DFT results

We ran PBE on TaAlAs (space group C2) and found that its density of states N(E) averaged over approximately E$_F$ ± 0.2 eV is 0.482 states/eV per atom.
We ran LDA on SnSeTe (space group P-3m1) (on the lattice of WSeTe) and found that its density of states N(E) averaged over approximately E$_F$ ± 0.2 eV is 0.579 states/eV per atom.
When LiCu3 (space group I4/mmm) is calculated with rSCAN, the density of states N(E) averaged over approximately E$_F$ ± 0.2 eV is 0.287 states/eV per atom and the mean Fermi speed is 9.379 10⁵ m/s.
When NiAgAsCl (space group R3m, #160) is calculated with PBEsol, the density of states N(E) averaged over approximately E$_F$ ± 0.2 eV is 0.654 states/eV per atom and the mean Fermi speed is 2.870 10⁵ m/s.
When InCu (space group P4/mmm, #123) (relaxed from Cmmm) is calculated with PBE, the density of states N(E) averaged over approximately E$_F$ ± 0.2 eV is 0.364 states/eV per atom and the energy per atom referenced to the P4/mmm structure is -0.95 meV/atom.
We ran r2SCAN on Ga$_2$Ca (space group P6$_3$/mmc, #194) and found that its density of states N(E) averaged over approximately E$_F$ ± 0.2 eV is 0.093 states/eV per atom.
We ran PBE on FeCrSTe (space group P3m1, #156) (remark: doubtful: the run may have ended in a false, metastable or unconverged electronic or spin state) and found that its density of states N(E) averaged over approximately E$_F$ ± 0.2 eV is 1.163 states/eV per atom, its mean Fermi speed is 1.429 10⁵ m/s and its max. atomic spin moment m$_s$ is 0.000 μ_B.
When Nb$_2$SrBaO$_6$ (space group Fm$\bar{3}$m, #225) is calculated with PBEsol, the density of states N(E) averaged over approximately E$_F$ ± 0.2 eV is 0.239 states/eV per atom.
When HfAlC2 (space group P4/mmm) is calculated with PBEsol, the density of states N(E) averaged over approximately E$_F$ ± 0.2 eV is 0.590 states/eV per atom and the mean Fermi speed is 4.406 10⁵ m/s.
We ran PBEsol on Sb$_2$GaP$_3$ (space group P3m1, #156) (same cell size and shape as In$_2$GaP$_3$) and found that its density of states N(E) averaged over approximately E$_F$ ± 0.2 eV is 0.484 states/eV per atom.
When Cr$_3$NbC$_4$ (space group Pmmm, #47) (same cell size and shape as VCr$_3$C$_4$) is calculated with PBEsol, the density of states N(E) averaged over approximately E$_F$ ± 0.2 eV is 0.790 states/eV per atom, the spin polarization near the Fermi level is 26.88 % and the max. atomic spin moment m$_s$ is 0.892 μ_B.
When TaNbN2 (space group Imm2) is calculated with SCAN, the density of states N(E) averaged over approximately E$_F$ ± 0.2 eV is 0.048 states/eV per atom.
We ran vdW-DF-cx on ZnNb$_3$ (space group Pmm2, #25) and found that its density of states N(E) averaged over approximately E$_F$ ± 0.2 eV is 0.972 states/eV per atom.
We ran r2SCAN on C15 Al$_2$Sc (ε$_{biax}$ = +3% in the (001) plane) and found that its density of states N(E) averaged over approximately E$_F$ ± 0.2 eV is 0.576 states/eV per atom, its strain-induced change in total energy is 21.87 meV/atom and its ⟨σ$_∥$⟩ (tension positive) is 6.068 GPa.
We ran r2SCAN on SnCuAg$_2$ (space group Pmm2, #25) (remark: doubtful: the k-mesh, or the interpolation on it, may be too coarse) and found that its density of states N(E) averaged over approximately E$_F$ ± 0.2 eV is 0.260 states/eV per atom.
We ran PBEsol on D019 SnV$_3$ (external pressure of 2 GPa) and found that its density of states N(E) averaged over approximately E$_F$ ± 0.2 eV is 1.336 states/eV per atom.